Calculated properties

ordered CdSe0.5S0.5 (#115) | LDA (remark: doubtful: it includes the strain energy of another functional's geometry) | ΔH_mix relative to CdS (F-43m) and CdSe (F-43m): 5.646 meV/atom
Ag2Ga2STe3 (#5) | WC (remark: doubtful: it includes the strain energy of another functional's geometry) | E_f: -0.26 eV per atom
Ca2Cu4GeAs3 (#115) | GGA-PBEsol | average DOS within approximately ±0.4 eV of the Fermi level: 0.273 states/eV per atom
yttrium iridium aluminum boride (Y2Ir6AlB3) (#187) | r²SCAN | average DOS within approximately ±0.4 eV of the Fermi level: 0.365 states/eV per atom | Hill-averaged shear modulus GH: 44.90 GPa | Young's modulus E in the Hill approximation: 126.6 GPa | ΔH_mix relative to YIr3B2 (P6/mmm) and YIr3Al2 (P6/mmm): 53.86 meV/atom | ν (Hill average): 0.410
CuBC4N4 (#215), Au_Cu center, substitution level 1/4 | HSE | calculated maximum gap around the Fermi energy: 4.283 eV | calculated occupied-unoccupied gap: 4.283 eV
intermetallic Sc4Pd2AgIn (10-10) (#166), 6.8 Å thick layer | GGA-PBEsol | surface energy σ: 1.39 J/m2
potassium sodium indium arsenide (K2NaInAs2) (#15), In_K× center, supercell size: 24 atoms | GGA-PBEsol | calculated maximum gap around the Fermi energy: 0.814 eV | calculated occupied-unoccupied gap: 0.814 eV
potassium yttrium indium chloride (KYIn2Cl6) (#146), V_Cl× center (site 2 of 2), supercell size: 30 atoms | GGA-PBEsol | total magnetization of the cell: 1 μ_B | largest atomic spin magnetic moment: 0.157 μ_B
intermetallic IrPt4Pd3 (#12), Zn_Pd center (next to 4 Pd and 8 Pt), substitution level 1/12 | GGA-PBEsol | average DOS within approximately ±0.4 eV of the Fermi level: 1.343 states/eV per atom
In2Ge (Fm-3m), (110) surface, 9.5 Å film | r²SCAN | calculated bandgap: 0.00 eV
Cd4HgSeTe4 (010) (#8), 6.8 Å thick layer | r²SCAN | ionization potential: 5.47 eV
TaSn2S2Se4 (#156), V_Se× center (site 3 of 4), supercell size: 36 atoms | r2SCAN+D3(BJ) | average DOS within approximately ±0.4 eV of the Fermi level: 0.265 states/eV per atom
stannite-type Cu2CdSnTe4, Fe_Cu center, x_Fe = 12.5% | HSE | calculated occupied-unoccupied gap: 0.501 eV | total magnetization of the cell: 3 μ_B | largest atomic spin magnetic moment: 3.011 μ_B
barium aluminum germanide (Ba3Al2Ge2) (#71), (100) surface, 8.6 Å thick layer | SevenNet-0 (machine-learned potential) | surface energy σ: 0.50 J/m2
hafnium zirconium tin sulfide (HfZrSn2S8) (#12) | r²SCAN | a-axis lattice constant: 12.83 Å | cell length b: 7.347 Å | lattice constant c: 7.350 Å
SrTiSi2O7 (#63), In_Ti center, substitution level 1/4 | LDA | total magnetization of the cell: 1 μ_B | largest atomic spin magnetic moment: 0.913 μ_B
calcium scandium zirconium nitride (CaSc2Zr3N6) (#2), Bi_Zr center (site 2 of 2), substitution level 1/9 | vdW-DF2 (remark: doubtful: it includes the strain energy of another functional's geometry) | substitutional energy: 6.50 eV
intermetallic WRh5 (#38), V_Rh× center (site 5 of 5), 36-atom cell, W-rich growth conditions | GGA-PBEsol | ΔEf: 2.32 eV
intermetallic Ta5Rh (010) (#65), 13.6 Å thick layer | GGA-PBEsol | work function Φ: 4.81 eV
TiFe2Al (P4/mmm) | AM05 (remark: doubtful: the average over energy may be far from the value at the Fermi level itself, and can even change the other way) | spin polarization P close to the Fermi level: -38.22 %
intermetallic Sc4Co6InGa (#164) | GGA-PBEsol | E_f: -0.37 eV per atom
Sr5Ge2Si (#140), N_i× center, 32-atom host supercell, chemical potentials taken from the elemental phases | optB88-vdW (remark: doubtful: it includes the strain energy of another functional's geometry) | ΔEf: -1.37 eV
intermetallic Mg2Zn3Ga4 (110) (#69), 6.6 Å thick layer | HSE (remark: doubtful: it includes the strain energy of another functional's geometry) | surface energy σ: 0.70 J/m2
intermetallic Mg2Pd2Ga3 (001) (#12), 18.6 Å thick layer | HSE (remark: doubtful: it includes the strain energy of another functional's geometry) | surface energy σ: 1.33 J/m2
TiMoSe2Te2 (P3m1) | r2SCAN+rVV10 | average DOS within approximately ±0.4 eV of the Fermi level: 0.404 states/eV per atom
Y5ScIn2N2 (I4/mmm) | GGA-PBEsol | average DOS within approximately ±0.4 eV of the Fermi level: 0.408 states/eV per atom | ΔH_mix relative to Sc3InN (Pm-3m) and Y3InN (Pm-3m): 13.15 meV/atom
rhombohedral BaTiO3, Ru_Ti center, substitution level 1/9 | HSE (remark: doubtful: it includes the strain energy of another functional's geometry) | substitutional energy: 6.93 eV
intermetallic NbPd4 (100) (#87), 6.2 Å thick layer | HSE | calculated bandgap: 0.00 eV
Ag7Cu3 (P4/mmm) | MACE-MPA-0 (machine-learned potential) | Hill-averaged shear modulus GH: 28.25 GPa | Young's modulus E in the Hill approximation: 76.72 GPa | elastic tensor component C11: 125.8 GPa | elastic tensor component C12: 59.25 GPa | elastic tensor component C13: 83.94 GPa | elastic tensor component C33: 103.7 GPa
intermetallic MgSc2Au2 (#127) | GGA-PBEsol | K0: 95 GPa
Ge5Si (P21) | PET-OMAD-S (machine-learned potential) | E_f: 0.13 eV per atom
intermetallic Y2ScRh3, thin film exposing the (010) face, ≈14-Å-thick layer, film plane {110} in the underlying cubic frame, outermost Rh exchanged for Pt | GGA-PBEsol (remark: doubtful) | average DOS within approximately ±0.2 eV of the Fermi level: 0.454 states/eV per atom